Simulation summary

ZnSnP$_{2}$ (zinc tin diphosphide) [P$\bar{4}$2c] was studied in r²SCAN, where its average volume per atom equals 22.6 Å³/atom.